{"formula": "Cs₂Ce₂Te₅", "sg": "Cmce, no. 64", "xc": "r2SCAN+rVV10", "bulk modulus K [GPa]": 29}
{"formula": "As₁₆Te₃", "sg": "R3̄m, no. 166", "xc": "r2SCAN+rVV10", "bulk modulus K [GPa]": 42}
{"formula": "Cd₄Al₆O₁₂S", "sg": "I4̄3m, no. 217", "xc": "r2SCAN", "bulk modulus K [GPa]": 108}
{"formula": "KNa₂GdBr₆", "sg": "R3, no. 146", "xc": "r2SCAN+rVV10", "bulk modulus K [GPa]": 20}
{"formula": "fergusonite ErNbO₄", "xc": "r2SCAN", "bulk modulus K [GPa]": 161}
{"formula": "olivine Cd₂GeO₄", "xc": "r2SCAN+rVV10", "bulk modulus K [GPa]": 121}
{"formula": "BiTh₂N₂", "sg": "I4/mmm, no. 139", "xc": "r2SCAN", "bulk modulus K [GPa]": 73}
{"formula": "RbLiTiF₆", "sg": "P2₁/c, no. 14", "xc": "r2SCAN", "bulk modulus K [GPa]": 26}
{"formula": "Mg2ZnS3", "sg": "Cc", "xc": "r2SCAN", "bulk modulus K [GPa]": 65}
{"formula": "pyrochlore Bi₂Sn₂O₇", "sg": "Fd3̄m, no. 227", "xc": "r2SCAN", "bulk modulus K [GPa]": 176}
{"formula": "ZnInON", "sg": "Pmc2₁, no. 26", "xc": "r2SCAN", "bulk modulus K [GPa]": 136}
{"formula": "Y₂AgZn₁₆", "sg": "R3m, no. 160", "xc": "r2SCAN", "bulk modulus K [GPa]": 96}
{"formula": "KInO", "sg": "C2/m", "xc": "r2SCAN+rVV10", "bulk modulus K [GPa]": 30}
{"formula": "SrBeF₄", "sg": "P2₁/c, no. 14", "xc": "r2SCAN+rVV10", "bulk modulus K [GPa]": 62}
{"formula": "OsP₄", "sg": "C222₁, no. 20", "xc": "r2SCAN", "bulk modulus K [GPa]": 172}
{"formula": "Fe₁₃Co₃", "sg": "P4/mmm, no. 123", "xc": "r2SCAN", "bulk modulus K [GPa]": 192}
{"formula": "In₂V₂O₇", "sg": "C2/m, no. 12", "xc": "r2SCAN", "bulk modulus K [GPa]": 150}
{"formula": "Sm₂NiCoO₆", "sg": "P2₁/c, no. 14", "xc": "r2SCAN+U", "bulk modulus K [GPa]": 182}
{"formula": "Cu₂InAlSe₂S₂", "sg": "P1, no. 1", "xc": "r2SCAN", "bulk modulus K [GPa]": 73}
{"formula": "PaTaO₅", "sg": "C2/c, no. 15", "xc": "r2SCAN", "bulk modulus K [GPa]": 206}
{"formula": "Pd₃CdH", "sg": "Pm3̄m, no. 221", "xc": "r2SCAN", "bulk modulus K [GPa]": 156}
{"formula": "V₂PdN", "sg": "P6₃/mmc, no. 194", "xc": "r2SCAN", "bulk modulus K [GPa]": 233}
{"formula": "alpha-ThSi2-type LaSi₂", "sg": "I4₁/amd, no. 141", "xc": "r2SCAN", "bulk modulus K [GPa]": 82}
{"formula": "Sr₄SnN₄", "sg": "P2₁/c, no. 14", "xc": "r2SCAN", "bulk modulus K [GPa]": 70}